First-principles data

| Formula | Symmetry | Theory | Remark | Result |
|---|---|---|---|---|
| KCuThS3 | Cmcm | r²SCAN | without LO-TO splitting | top optical phonon 335 cm-1 |
| Ra2SrBr6 | P-62m | r2SCAN+rVV10 | - | net moment 0.0 μB/atom |
| Hg3GeF6 | Cmmm | r2SCAN with independent particles and HSE06's gap | - | spread of the onset of absorption between polarisations 1.82 eV |
| Y2HgZn3 | P6/mmm | r2SCAN+rVV10 | - | volume 21 Å³/atom |
| Rh2CoAl | Fm-3m | PBEsol | - | phonon-limited resistivity at 300 K along the best direction 6.85 μΩ cm; mean spin polarisation of a current that phonons alone scatter 95 %; size of the mean spin polarisation of a current that phonons alone scatter 95 %; largest spin polarisation along any direction of a current that phonons alone scatter 95 % |
| Pt4CuAl7 | P-43m | r²SCAN | - | width of the hyperbolic range of photon energy 0.00 eV; chroma C* 12; lightness L* 90; redness a* -2; yellowness b* 12; least plasma energy over polarisations 6.13 eV |
| SrBi2Te4 | R-3m | r2SCAN, of the electrons alone, at long wavelengths | - | birefringence 0.695; refractive index 3.699 |
| SbI3 | C2/m | r2SCAN+rVV10 | - | lowest optical vibration at Γ 22 cm⁻¹; highest vibration at Γ, with the longitudinal shift 200 cm⁻¹; mean frequency of the polar vibrations 42 cm⁻¹ |
| LiSi2As3 | Cc | HSE06 | - | calculated least direct gap 1.45 eV |
| Au2HgAs2 | Cmcm | HSE06 | - | calculated band gap 0.4 eV |
| LiNiIn2 | Fm-3m | r²SCAN | - | density 7.64 g/cm³; energy above competing phases 27 meV/atom; cohesive energy 3.03 eV/atom; states at Fermi level 0.25 per eV per atom |
| Na3N | R-3m | r2SCAN+rVV10 | - | spin polarisation of the current, negative for the minority spin 0.0 %; root-mean-square Fermi velocity 8.71 10⁵ m/s; lowest plasma frequency of any direction 0.15 eV; resistivity times mean free path 21.3 10⁻¹⁶ Ω m²; resistivity times mean free path, along the best axis 14.2 10⁻¹⁶ Ω m²; highest plasma frequency of any direction 5.60 eV |